Relaxed structures from a DFT study of an O vacancy near the interface of Hf0.5Zr0.5O2/SiO2 on Si(001)

They can include metastable forms and reference structures, such as a clean host or a free molecule. Learned potentials proposed many of the starting structures, and made any amorphous part.

A periodic cell (H4Hf17O129Si122Zr16), relaxed in r2SCAN:
288
Lattice="10.8885 0 0 0 10.8885 0 1.0861 -0.355 38.0228" pbc="T T T"
O 2.866 2.752 0.147
O 8.33 8.133 0.198
Si 4.041 3.882 0.292
Si 9.463 9.299 0.277
Si 1.611 1.746 0.424
Si 2.02 7.08 0.378
Si 4.124 9.417 0.424
Si 7.213 6.989 0.496
Si 7.517 1.82 0.594
Si 9.193 3.595 0.614
Si 0.253 8.175 1.542
Si 2.846 0.075 1.624
Si 8.492 0.043 1.735
Si 5.681 2.811 1.665
Si 3.037 5.489 1.724
Si 5.647 8.215 1.746
Si 8.322 5.407 1.8
Si 0.117 2.781 1.855
Si 4.284 1.403 2.987
Si 9.798 6.818 2.999
Si 1.544 9.553 3.002
Si 1.571 4.179 3.073
Si 4.355 6.826 3.132
Si 7.043 9.591 3.057
Si 9.8 1.318 3.204
Si 6.94 4.129 3.166
Si 5.64 0.048 4.392
Si 8.361 2.728 4.446
Si 2.938 2.762 4.383
Si 0.225 5.511 4.443
Si 2.924 8.21 4.389
Si 8.416 8.186 4.376
Si 0.272 -0.031 4.499
Si 5.657 5.49 4.54
Si 1.619 1.393 5.795
Si 6.994 1.383 5.787
Si 4.263 4.102 5.807
Si 9.745 4.113 5.781
Si 1.581 6.866 5.786
Si 7.069 6.857 5.812
Si 9.749 9.519 5.8
Si 4.295 9.562 5.77
Si 8.375 0.017 7.119
Si 0.224 2.748 7.138
Si 5.646 2.748 7.143
Si 2.922 5.493 7.139
Si 5.672 8.211 7.144
Si 2.961 0.037 7.166
Si 8.403 5.469 7.17
Si 0.217 8.178 7.168
Si 4.326 1.395 8.53
Si 9.726 1.381 8.484
Si 1.574 4.135 8.494
Si 7.006 4.101 8.503
Si 4.305 6.828 8.502
Si 9.756 6.827 8.542
Si 1.58 9.546 8.506
Si 7.041 9.565 8.508
Si 11.064 -0.005 9.836
Si 2.966 2.804 9.838
Si 5.707 0.038 9.874
Si 8.351 2.726 9.858
Si 5.659 5.464 9.872
Si 11.109 5.461 9.888
Si 2.961 8.198 9.867
Si 8.377 8.193 9.884
Si 1.573 1.401 11.072
Si 9.688 4.109 11.196
Si 1.593 6.836 11.227
Si 7.002 6.832 11.236
Si 4.372 9.548 11.208
Si 7.033 1.373 11.295
Si 4.326 4.119 11.281
Si 9.712 9.552 11.275
Si 2.988 0.112 12.395
Si 11.059 2.674 12.422
Si 2.972 5.525 12.613
Si 8.355 5.483 12.594
Si 11.114 8.187 12.588
Si 8.332 -0.027 12.706
Si 5.686 2.743 12.669
Si 5.693 8.188 12.653
Si 1.519 4.056 13.703
Si 1.691 9.626 13.722
Si 4.284 1.331 13.947
Si 9.791 1.344 13.921
Si 7.032 4.128 14.038
Si 9.742 6.84 13.966
Si 4.27 6.907 14.068
Si 7.009 9.497 14.179
Si 0.567 0.197 15.131
Si 2.611 2.538 15.059
Si 10.944 5.193 15.091
Si 8.739 2.973 15.207
Si 3.287 8.772 15.199
Si 5.871 5.752 15.342
Si 5.092 10.411 15.253
Si 8.243 7.867 15.503
O 1.569 1.399 15.618
O 9.852 4.092 15.698
O 7.061 6.779 15.779
H 0.846 5.811 16.178
O 3.021 3.42 16.365
O 8.188 2.187 16.529
O 11.163 10.211 16.493
O 2.468 8.62 16.643
H 5.355 -0.053 16.659
O 5.188 5.351 16.763
O 8.877 8.109 17.01
Si 1.256 9.339 17.468
Si 2.575 3.425 17.92
Si 7.885 2.67 18.046
O 6.451 3.429 17.981
O 10.002 5.928 18.036
O 1.06 4.023 18.088
Si 5.337 4.587 18.17
Si 9.779 7.521 18.237
O 11.228 8.234 18.201
O 2.645 1.906 18.433
O 9.22 3.486 18.512
O 3.821 4.199 18.641
O 1.921 10.277 18.594
Si 10.489 4.508 18.668
O 7.609 1.424 19.005
O 5.974 5.496 19.348
Si 2.047 0.778 19.397
O 9.082 7.793 19.702
O 0.572 1.326 19.845
O 6.772 10.04 20.03
O 10.717 4.724 20.248
Si 7.62 0.512 20.331
O 9.216 0.243 20.621
O 2.968 0.564 20.696
Si 6.373 5.128 20.881
Si 10.517 1.042 21.109
O 7.822 4.478 21.175
Si 9.219 8.007 21.312
Hf 6.01 8.749 21.315
O 5.247 4.097 21.481
O 6.377 6.6 21.567
O 7.096 1.22 21.675
O 4.142 8.174 21.737
O 3.227 5.712 21.789
O 10.335 9.012 21.771
Zr 9.733 4.477 21.883
O 10.132 2.392 22
O 2.734 3.14 22.087
O 9.36 6.578 22.116
O 7.856 8.518 22.105
Si 3.841 4.288 22.225
O 1.595 7.735 22.189
O 11.402 0.354 22.306
Si 3.061 7.192 22.398
Hf 2.941 1.056 22.593
O 5.517 10.142 22.62
O 11.276 4.88 23.229
Zr 0.779 9.245 23.2
Zr 7.579 6.616 23.399
O 2.715 10.038 23.431
O 4.694 1.709 23.451
Hf 6.571 0.8 23.55
O 1.65 1.859 23.919
O 3.85 4.408 23.918
O 6.432 4.956 23.865
Hf 10.449 1.592 24.036
O 8.432 1.969 24.06
O 8.861 4.911 24.056
O 3.385 7.189 24.069
O 5.889 7.572 24.1
Hf 1.788 3.884 24.278
Zr 4.536 9.242 24.3
O 10.569 10.611 24.742
O 11.521 7.865 24.751
Zr 10.446 6.077 24.862
O 8.761 7.473 24.862
O 6.483 10.096 24.894
Hf 5.006 5.896 25.024
Zr 7.49 3.594 25.071
O 10.944 3.109 25.333
O 4.119 0.184 25.433
O 6.415 1.785 25.41
O 1.385 5.521 25.545
Zr 4.381 2.284 25.562
O 2.611 3.134 26.027
O 5.542 4.032 26.076
Hf 2.226 7.37 26.101
O 3.889 8.646 26.193
O 6.674 6.271 26.302
O 3.74 5.973 26.57
Zr 6.105 -0.1 26.823
Hf 8.278 7.568 26.827
Hf 10.767 10.458 26.777
O 9.903 6.124 26.872
O 1.478 9.157 26.943
O 1.594 0.776 26.988
O 9.923 1.397 27.014
O 7.999 3.763 26.974
Hf 0.961 2.663 27.263
Zr 3.321 10.401 27.346
O 9.838 8.721 27.402
O 4.553 1.425 27.473
O 6.86 8.896 27.553
Zr 6.45 4.975 27.904
O 1.903 6.962 28.131
O 7.102 1.138 28.265
O 10.328 3.735 28.291
Hf 8.774 2.314 28.372
O 2.197 3.798 28.459
Zr 3.306 5.541 28.594
O 7.966 6.303 28.572
O 4.847 3.945 28.699
Hf 9.787 5.559 28.877
O 5.178 6.54 28.85
O 10.608 10.452 28.925
Zr 11.533 8.562 28.967
O 4.998 10.229 29.012
Zr 5.533 2.131 29.19
O 2.434 9.691 29.23
Hf 5.88 8.356 29.299
O 7.33 3.541 29.422
O 0.952 1.858 29.482
O 10.748 6.945 29.899
O 3.813 1.482 30.071
O 9.191 1.822 30.301
Hf 2.371 2.953 30.314
O 7.43 8.338 30.433
O 2.831 5.136 30.489
Hf 3.61 10.335 30.595
Zr 10.866 0.486 30.684
O 9.566 4.581 30.84
O 4.639 8.616 30.991
O 11.485 9.282 30.971
O 5.852 2.558 31.332
Zr 7.905 3.217 31.463
O 1.981 0.791 31.686
O 1.067 3.617 31.784
Si 7.693 8.442 32.015
Si 10.6 4.443 32.067
O 7.109 4.96 32.142
O 3.518 3.383 32.168
O 2.419 7.256 32.293
O 9.121 7.815 32.34
Hf 11.093 7.873 32.294
O 9.881 0.18 32.447
O 7.464 9.982 32.438
Si 4.85 2.608 32.616
Zr 2.545 5.202 32.559
O 11.238 5.816 32.61
O 7.772 1.729 32.758
O 6.492 7.606 32.822
O 3.232 9.829 32.778
O 4.29 1.124 33.005
O 4.746 5.943 33.029
Hf 4.103 7.965 33
Si 8.4 0.278 33.06
Si 2.779 0.468 33.084
O 9.777 3.59 33.196
Si 6.401 5.953 33.167
O 5.451 3.339 33.948
O 11.175 8.766 34.03
O 1.953 0.788 34.402
O 2.401 5.264 34.522
O 7.213 5.861 34.583
O 8.241 0.09 34.68
Si 9.993 3.448 34.851
O 3.455 7.655 34.874
O 11.517 2.884 35.182
O 9.277 7.487 35.344
O 8.789 2.535 35.387
O 3.487 2.576 35.424
O 9.66 4.936 35.384
Si 1.971 1.96 35.534
Si 5.114 2.832 35.477
Si 2.469 6.525 35.532
Si 10.754 8.19 35.477
O 6.193 1.604 35.647
Si 8.501 6.079 35.563
Si 7.803 1.271 35.687
O 11.859 7.071 35.841
O 5.441 3.851 36.711
O 10.792 9.285 36.702
O 1.89 1.266 36.998
O 2.9 5.942 36.988
O 7.873 6.021 37.061
O 8.15 0.803 37.183
H 5.859 9.635 37.237
H 10.763 3.661 37.306
O 4.121 7.933 37.972

A periodic cell (H4Hf17O129Si122Zr16), relaxed in r2SCAN:
288
Lattice="10.8885 0 0 0 10.8885 0 1.0861 -0.355 38.0228" pbc="T T T"
O 2.867 2.755 0.146
O 8.333 8.137 0.173
Si 9.467 9.303 0.236
Si 4.046 3.88 0.283
Si 1.607 1.758 0.428
Si 2.021 7.088 0.379
Si 4.124 9.423 0.422
Si 7.214 6.997 0.475
Si 7.523 1.825 0.57
Si 9.198 3.602 0.604
Si 0.251 8.185 1.53
Si 2.844 0.08 1.622
Si 8.499 0.044 1.709
Si 5.687 2.809 1.653
Si 3.043 5.492 1.716
Si 5.653 8.219 1.738
Si 8.321 5.413 1.785
Si 0.116 2.791 1.86
Si 4.288 1.406 2.981
Si 9.798 6.824 2.988
Si 1.542 9.556 2.999
Si 7.052 9.596 3.045
Si 1.578 4.186 3.072
Si 4.36 6.828 3.126
Si 9.798 1.316 3.194
Si 6.944 4.131 3.156
Si 5.646 0.049 4.385
Si 8.363 2.73 4.44
Si 2.944 2.765 4.381
Si 0.227 5.518 4.438
Si 2.927 8.211 4.385
Si 8.42 8.19 4.37
Si 0.272 -0.029 4.497
Si 5.661 5.49 4.535
Si 1.622 1.395 5.793
Si 6.997 1.385 5.786
Si 4.268 4.104 5.808
Si 9.749 4.115 5.776
Si 1.583 6.868 5.786
Si 7.074 6.859 5.808
Si 9.751 9.519 5.801
Si 4.3 9.564 5.766
Si 8.376 0.018 7.12
Si 5.652 2.749 7.146
Si 0.228 2.75 7.137
Si 2.924 5.493 7.141
Si 5.676 8.211 7.143
Si 2.966 0.038 7.166
Si 8.408 5.47 7.169
Si 0.221 8.18 7.171
Si 4.33 1.396 8.534
Si 9.732 1.38 8.485
Si 1.577 4.134 8.5
Si 7.015 4.101 8.508
Si 4.309 6.828 8.502
Si 9.76 6.826 8.547
Si 1.586 9.547 8.51
Si 7.042 9.566 8.512
Si 11.071 -0.003 9.842
Si 2.969 2.801 9.848
Si 5.707 0.038 9.883
Si 8.362 2.724 9.864
Si 5.662 5.463 9.874
Si 11.114 5.459 9.897
Si 2.965 8.196 9.871
Si 8.381 8.195 9.889
Si 1.578 1.396 11.089
Si 9.7 4.099 11.211
Si 1.6 6.834 11.236
Si 7.003 6.833 11.238
Si 4.369 9.547 11.219
Si 7.041 1.373 11.302
Si 4.33 4.12 11.287
Si 9.72 9.553 11.281
Si 2.981 0.1 12.421
Si 11.076 2.67 12.452
Si 2.979 5.526 12.628
Si 8.355 5.478 12.589
Si 11.122 8.188 12.596
Si 8.342 -0.026 12.715
Si 5.689 2.741 12.673
Si 5.693 8.188 12.659
Si 1.544 4.052 13.736
Si 1.683 9.618 13.766
Si 9.8 1.337 13.947
Si 4.293 1.324 13.954
Si 7.029 4.136 14.039
Si 9.746 6.829 13.954
Si 4.269 6.919 14.084
Si 7.015 9.493 14.181
Si 2.635 2.524 15.093
Si 10.952 5.197 15.097
Si 0.57 0.19 15.188
Si 8.741 2.986 15.2
Si 3.291 8.78 15.244
Si 5.106 10.411 15.265
Si 5.868 5.759 15.351
Si 8.252 7.854 15.488
O 1.58 1.396 15.636
O 9.856 4.098 15.7
O 7.069 6.774 15.793
H 0.85 5.825 16.181
O 3.065 3.333 16.436
O 8.169 2.213 16.52
O 11.207 10.249 16.586
H 5.378 -0.043 16.666
O 2.497 8.653 16.707
O 5.163 5.372 16.769
O 8.92 8.103 16.977
Si 1.29 9.36 17.557
Si 7.872 2.692 18.035
Si 2.587 3.383 17.983
O 6.458 3.483 17.99
O 10.033 5.915 18.016
O 1.064 3.982 18.091
Si 5.322 4.617 18.181
Si 9.794 7.506 18.22
O 11.235 8.242 18.245
O 9.221 3.476 18.523
O 2.657 1.899 18.596
O 3.82 4.207 18.672
Si 10.5 4.494 18.666
O 1.971 10.258 18.717
O 7.548 1.422 18.951
O 5.949 5.539 19.357
Si 2.056 0.757 19.552
O 9.017 7.742 19.653
O 11.437 1.252 19.928
O 6.682 10.056 20.025
O 10.732 4.729 20.242
Si 7.549 0.531 20.286
O 9.129 0.23 20.573
O 2.925 0.586 20.899
Si 6.381 5.168 20.877
Si 10.413 1.011 21.135
O 7.833 4.524 21.156
Si 9.227 7.989 21.249
Hf 6.021 8.784 21.361
O 5.29 4.122 21.513
O 7.034 1.267 21.619
O 6.378 6.645 21.571
O 10.419 8.943 21.583
O 3.303 5.738 21.783
Zr 9.745 4.448 21.873
O 4.17 8.224 21.926
O 10.072 2.393 21.978
O 9.362 6.584 22.105
O 7.892 8.563 22.081
O 2.812 3.147 22.24
O 1.583 7.648 22.226
Si 3.904 4.326 22.29
O 11.116 0.275 22.401
Si 3.062 7.179 22.455
O 5.449 10.255 22.625
Hf 3.109 1.019 22.816
O 11.305 4.796 23.229
Zr 0.711 9.199 23.167
Zr 7.623 6.625 23.389
O 2.618 9.943 23.365
Hf 6.573 0.896 23.513
O 4.854 1.927 23.543
O 1.594 1.794 23.855
O 6.475 4.996 23.897
O 8.418 1.953 24.016
O 3.863 4.53 23.959
O 8.885 4.872 24.008
Hf 10.433 1.485 24.067
O 3.396 7.203 24.13
O 5.921 7.616 24.129
Hf 1.839 3.81 24.244
Zr 4.516 9.22 24.244
O 11.505 7.797 24.738
Zr 10.473 6.004 24.847
O 10.553 10.507 24.766
O 8.781 7.426 24.864
O 6.399 10.184 24.906
O 3.771 0.337 25.13
Zr 7.534 3.61 25.083
Hf 5.058 5.926 25.067
O 10.943 3.016 25.395
O 6.549 1.744 25.528
O 1.436 5.463 25.541
Zr 4.529 2.262 25.745
O 2.679 3.053 25.991
O 5.598 4.049 26.075
Hf 2.211 7.344 26.073
O 3.765 8.819 26.144
O 6.699 6.297 26.393
O 3.793 6.052 26.597
Zr 7.284 -0.169 26.651
O 9.91 6 26.785
Hf 8.309 7.605 26.837
Hf 10.373 10.189 26.801
O 1.225 0.799 26.872
O 9.192 0.999 26.862
O 1.336 9.146 26.863
Zr 2.929 10.575 26.93
O 8.005 3.761 26.987
Hf 1.034 2.756 27.264
O 4.358 1.224 27.486
O 6.796 8.952 27.602
O 9.987 8.324 27.754
Zr 6.504 4.968 27.983
O 1.964 6.975 28.122
O 10.319 3.694 28.22
O 7.061 1.084 28.291
Hf 8.737 2.324 28.367
O 2.219 3.907 28.426
Zr 3.427 5.593 28.633
O 8.091 6.212 28.632
O 4.866 3.859 28.672
Hf 9.943 5.637 28.826
O 5.268 6.562 28.888
O 2.704 9.79 28.92
O 10.624 10.438 28.906
Zr 11.708 8.558 28.975
Zr 5.476 1.914 29.247
O 0.989 1.898 29.403
O 7.308 3.437 29.427
Hf 5.81 8.51 29.377
O 5.303 10.533 29.672
O 10.92 6.966 30.014
O 3.683 1.535 30.092
O 9.242 1.83 30.273
Hf 2.367 3.044 30.291
O 7.38 8.323 30.418
O 2.854 5.19 30.492
Zr 10.896 0.523 30.636
Hf 3.523 10.362 30.597
O 9.583 4.602 30.783
O 4.424 8.514 30.934
O 0.928 9.344 30.922
O 5.842 2.514 31.331
Zr 7.905 3.224 31.441
O 1.928 0.836 31.726
O 1.058 3.664 31.761
Si 10.585 4.49 32.04
Si 7.703 8.438 31.993
O 3.519 3.421 32.145
O 7.087 4.949 32.119
O 9.162 7.86 32.241
Hf 11.149 7.892 32.192
O 9.881 0.088 32.35
O 2.39 7.251 32.337
O 7.45 9.967 32.435
Si 4.83 2.616 32.605
Zr 2.528 5.212 32.583
O 11.216 5.845 32.631
O 7.83 1.715 32.706
O 6.502 7.599 32.793
O 3.227 9.852 32.796
Si 8.421 0.251 33.016
O 4.246 1.155 33.021
O 4.736 5.958 33.029
Hf 4.081 7.98 32.995
Si 2.747 0.484 33.101
Si 6.389 5.952 33.148
O 9.769 3.617 33.163
O 5.445 3.344 33.933
O 11.18 8.741 33.971
O 1.931 0.78 34.431
O 2.407 5.254 34.537
O 8.286 0.101 34.642
O 7.213 5.857 34.556
Si 9.993 3.467 34.821
O 3.444 7.658 34.873
O 11.515 2.902 35.159
O 8.788 2.551 35.35
O 9.265 7.498 35.302
O 3.488 2.573 35.421
O 9.66 4.949 35.367
Si 10.751 8.189 35.423
Si 1.963 1.974 35.538
Si 5.118 2.824 35.46
Si 8.497 6.09 35.538
Si 2.459 6.53 35.532
O 6.206 1.597 35.607
Si 7.819 1.276 35.65
O 11.843 7.066 35.819
O 5.45 3.835 36.7
O 10.788 9.283 36.657
O 1.872 1.296 37.008
O 2.886 5.952 36.991
O 7.87 6.035 37.037
O 8.166 0.816 37.15
H 5.86 9.643 37.236
H 10.774 3.665 37.297
O 4.126 7.935 37.967

A periodic cell (H4Hf17O129Si122Zr16, charge +1, net moment 1 μB), relaxed in r2SCAN:
288
Lattice="10.8885 0 0 0 10.8885 0 1.0861 -0.355 38.0228" pbc="T T T"
O 2.864 2.753 0.117
O 8.332 8.13 0.173
Si 4.038 3.883 0.287
Si 9.458 9.303 0.283
Si 1.611 1.748 0.42
Si 2.02 7.09 0.385
Si 4.123 9.421 0.42
Si 7.211 6.994 0.493
Si 7.514 1.823 0.602
Si 9.189 3.597 0.611
Si 0.251 8.181 1.545
Si 2.846 0.079 1.621
Si 8.489 0.045 1.739
Si 5.677 2.815 1.664
Si 3.037 5.492 1.72
Si 5.647 8.22 1.741
Si 0.117 2.787 1.847
Si 8.321 5.411 1.795
Si 4.281 1.408 2.986
Si 9.795 6.822 2.998
Si 1.544 9.56 3.002
Si 1.57 4.183 3.07
Si 4.356 6.829 3.128
Si 7.04 9.593 3.059
Si 9.802 1.323 3.2
Si 6.939 4.135 3.163
Si 5.639 0.053 4.391
Si 8.362 2.734 4.442
Si 2.937 2.767 4.381
Si 0.225 5.516 4.441
Si 2.925 8.214 4.386
Si 8.416 8.19 4.376
Si 0.273 -0.025 4.499
Si 5.658 5.495 4.539
Si 1.619 1.399 5.795
Si 6.995 1.389 5.784
Si 4.263 4.108 5.805
Si 9.745 4.118 5.778
Si 1.581 6.871 5.782
Si 7.07 6.862 5.811
Si 9.749 9.525 5.798
Si 4.295 9.567 5.768
Si 8.376 0.023 7.116
Si 0.225 2.754 7.136
Si 5.647 2.754 7.14
Si 2.923 5.499 7.137
Si 5.673 8.217 7.143
Si 2.962 0.042 7.165
Si 8.404 5.474 7.168
Si 0.219 8.184 7.165
Si 4.329 1.4 8.528
Si 9.727 1.387 8.482
Si 1.575 4.141 8.492
Si 7.008 4.107 8.501
Si 4.306 6.834 8.499
Si 9.758 6.833 8.54
Si 1.582 9.552 8.505
Si 7.042 9.571 8.505
Si 11.066 0.002 9.834
Si 2.969 2.81 9.835
Si 5.709 0.044 9.872
Si 8.354 2.732 9.856
Si 5.661 5.47 9.869
Si 11.113 5.469 9.886
Si 2.962 8.204 9.865
Si 8.38 8.201 9.881
Si 1.575 1.407 11.07
Si 9.692 4.116 11.192
Si 1.596 6.843 11.226
Si 7.005 6.84 11.231
Si 4.374 9.553 11.206
Si 7.037 1.379 11.293
Si 4.329 4.125 11.277
Si 9.715 9.559 11.274
Si 2.991 0.118 12.393
Si 11.062 2.681 12.421
Si 2.975 5.531 12.611
Si 8.361 5.493 12.587
Si 11.117 8.195 12.586
Si 8.336 -0.019 12.705
Si 5.689 2.75 12.665
Si 5.696 8.193 12.651
Si 1.523 4.063 13.702
Si 1.694 9.633 13.723
Si 4.289 1.337 13.942
Si 9.795 1.352 13.922
Si 7.039 4.137 14.029
Si 9.745 6.848 13.964
Si 4.275 6.911 14.067
Si 7.012 9.505 14.176
Si 0.574 0.207 15.131
Si 2.617 2.542 15.053
Si 10.947 5.201 15.088
Si 8.746 2.988 15.201
Si 3.294 8.777 15.194
Si 5.882 5.757 15.335
Si 5.096 10.418 15.25
Si 8.243 7.874 15.497
O 1.576 1.407 15.628
O 9.858 4.102 15.712
O 7.066 6.785 15.792
H 0.848 5.819 16.178
O 3.035 3.42 16.366
O 8.184 2.211 16.53
O 11.171 10.223 16.501
O 2.479 8.625 16.647
H 5.355 -0.047 16.658
O 5.21 5.338 16.763
O 8.879 8.119 17.014
Si 1.265 9.344 17.461
Si 2.584 3.43 17.913
Si 7.895 2.678 18.046
O 6.453 3.421 18.038
O 10.007 5.937 18.046
O 1.068 4.025 18.092
Si 5.34 4.586 18.17
Si 9.788 7.532 18.227
O 11.236 8.244 18.208
O 2.652 1.915 18.446
O 9.225 3.496 18.532
O 3.823 4.206 18.648
O 1.929 10.274 18.603
Si 10.497 4.514 18.655
O 7.654 1.42 19.006
Si 2.05 0.779 19.388
O 5.966 5.506 19.357
O 9.097 7.799 19.709
O 0.572 1.325 19.849
O 6.782 10.058 20.05
O 10.728 4.729 20.246
Si 7.631 0.534 20.34
O 9.215 0.245 20.677
O 2.964 0.569 20.702
Si 6.363 5.131 20.88
Si 10.53 1.045 21.117
O 7.82 4.512 21.212
Si 9.236 8.006 21.311
Hf 6.036 8.748 21.304
O 5.251 4.091 21.496
O 6.344 6.605 21.579
O 7.085 1.255 21.675
O 3.267 5.737 21.816
O 10.339 9.016 21.798
Zr 9.749 4.483 21.866
O 4.178 8.231 21.937
O 10.149 2.396 22.017
O 2.724 3.16 22.111
O 9.378 6.582 22.131
O 7.86 8.504 22.1
Si 3.848 4.293 22.24
O 1.615 7.747 22.213
O 11.432 0.361 22.311
Si 3.068 7.195 22.458
Hf 2.908 1.066 22.588
O 5.581 10.142 22.635
O 11.279 4.889 23.241
Zr 0.782 9.257 23.215
Zr 7.583 6.593 23.383
Hf 6.577 0.823 23.546
O 4.671 1.694 23.483
O 2.722 10.065 23.479
O 1.637 1.868 23.938
O 3.852 4.4 23.939
O 6.432 4.945 23.881
Hf 10.445 1.602 24.041
O 8.427 1.981 24.067
O 8.862 4.909 24.071
O 3.373 7.174 24.13
O 5.9 7.557 24.142
Zr 4.564 9.217 24.247
Hf 1.781 3.887 24.285
O 10.556 10.613 24.738
O 11.522 7.868 24.765
Zr 10.443 6.082 24.867
O 8.745 7.459 24.862
O 6.551 10.111 24.908
Hf 5.009 5.886 25.043
Zr 7.505 3.6 25.084
O 10.937 3.113 25.349
O 6.427 1.769 25.439
O 4.218 0.144 25.479
Zr 4.387 2.316 25.567
O 1.38 5.518 25.567
O 2.611 3.121 26.037
O 5.54 4.017 26.085
Hf 2.229 7.36 26.107
O 3.876 8.677 26.211
O 6.663 6.254 26.326
O 3.746 5.972 26.588
Zr 6.105 -0.09 26.792
Hf 8.262 7.556 26.821
Hf 10.74 10.45 26.768
O 9.888 6.126 26.879
O 1.467 9.16 26.945
O 1.59 0.762 26.969
O 9.9 1.383 27.002
O 7.992 3.768 26.991
Hf 0.957 2.664 27.277
Zr 3.25 10.389 27.307
O 9.809 8.734 27.374
O 4.555 1.43 27.461
O 6.847 8.911 27.533
Zr 6.444 4.977 27.929
O 1.918 6.984 28.145
O 7.087 1.125 28.231
O 10.32 3.723 28.281
Hf 8.774 2.309 28.378
O 2.186 3.803 28.458
Zr 3.29 5.544 28.613
O 7.947 6.306 28.584
O 4.839 3.926 28.705
Hf 9.763 5.544 28.883
O 5.175 6.522 28.869
O 4.912 10.178 28.895
O 10.587 10.444 28.919
Zr 11.511 8.56 28.974
Zr 5.538 2.137 29.197
O 2.4 9.726 29.217
Hf 5.86 8.351 29.285
O 7.322 3.523 29.423
O 0.952 1.849 29.456
O 10.732 6.935 29.866
O 3.815 1.463 30.048
O 9.186 1.811 30.294
Hf 2.363 2.946 30.319
O 7.416 8.373 30.41
O 2.823 5.12 30.491
Hf 3.577 10.342 30.59
Zr 10.858 0.478 30.683
O 9.566 4.571 30.833
O 4.643 8.655 30.969
O 11.48 9.269 30.965
O 5.854 2.526 31.322
Zr 7.909 3.214 31.489
O 1.973 0.797 31.666
O 1.061 3.604 31.78
Si 7.688 8.443 31.995
Si 10.599 4.439 32.066
O 7.09 4.951 32.126
O 3.523 3.37 32.15
O 2.425 7.246 32.281
O 9.119 7.807 32.301
Hf 11.092 7.873 32.318
O 9.878 0.173 32.435
O 7.465 9.976 32.441
Si 4.848 2.587 32.613
Zr 2.555 5.193 32.576
O 11.241 5.813 32.599
O 3.191 9.82 32.744
O 7.774 1.717 32.754
O 6.484 7.598 32.788
O 4.28 1.098 32.974
O 4.738 5.942 33.021
Hf 4.097 7.966 33.005
Si 8.401 0.266 33.07
Si 2.761 0.462 33.076
O 9.761 3.59 33.184
Si 6.396 5.95 33.16
O 5.451 3.32 33.935
O 11.157 8.785 34.029
O 1.937 0.787 34.387
O 2.403 5.272 34.523
O 7.213 5.864 34.565
O 8.247 0.086 34.683
Si 9.985 3.447 34.852
O 3.449 7.66 34.859
O 11.513 2.885 35.158
O 9.269 7.491 35.322
O 8.776 2.534 35.371
O 3.482 2.57 35.391
O 9.655 4.941 35.364
Si 1.964 1.959 35.53
Si 5.111 2.822 35.476
Si 2.462 6.534 35.54
Si 10.74 8.202 35.484
O 6.188 1.591 35.632
Si 8.495 6.084 35.56
Si 7.799 1.267 35.694
O 11.849 7.077 35.812
O 5.439 3.848 36.696
O 10.789 9.293 36.701
O 1.888 1.265 36.986
O 2.891 5.955 36.987
O 7.867 6.025 37.051
O 8.15 0.806 37.184
H 5.856 9.636 37.23
H 10.742 3.653 37.292
O 4.12 7.938 37.959
